Computed values

When the neutral O interstitial (O_i) in Pt2Sr (Fd-3m) (24-atom host supercell) is calculated with GGA-PBE, the largest shift of a host atom is 0.354 Å.